Simulation summary

BLYP gives Y_Ca in Ca2Pd3Ag (R-3m) (25% Y substitution) a density of states N(E) averaged over approximately EF ± 0.4 eV of 0.406 states/eV per atom.
PBEsol+SOC gives Al substituting for Ni (site 5 of 5) in Co3Ni5Cu2 (P3m1) (20% Al) a density of states N(E) averaged over approximately EF ± 0.4 eV of 1.080 states/eV per atom, a max. atomic spin moment ms of 1.741 Bohr magnetons and a magnitude of the largest atomic orbital magnetic moment of 0.080 Bohr magnetons.
DFT (r2SCAN) predicts that Sc3Au2Cu (P-3m1) has a density of states N(E) averaged over approximately EF ± 0.4 eV of 0.691 states/eV per atom.
HSE06+D3(BJ) predicts that Sb_Se (q = 0) in Sb6S2Se2Te5 (P-1) (30 atoms/cell) has a density of states N(E) averaged over approximately EF ± 0.4 eV of 0.251 states/eV per atom.
hybrid DFT (HSE06) predicts that Sn_Si (next to 4 Hf and 4 Si) in HfSi2 (hafnium disilicide) (C2/c) (1 out of 20) has a density of states N(E) averaged over approximately EF ± 0.4 eV of 0.218 states/eV per atom.
hybrid DFT (HSE06) gives Pt3Pd7 (P-1) a density of states N(E) averaged over approximately EF ± 0.4 eV of 1.150 states/eV per atom.
r2SCAN+SOC predicts that Nb_Ti in Ti3Cr2Si3 (P6_3/mcm) (1 out of 12) has a density of states N(E) averaged over approximately EF ± 0.4 eV of 0.730 states/eV per atom.
DFT (r2SCAN) predicts that As substituting for Sn in Mo6SnSe8 (R-3) (1 in 4) has a density of states N(E) averaged over approximately EF ± 0.4 eV of 0.423 states/eV per atom.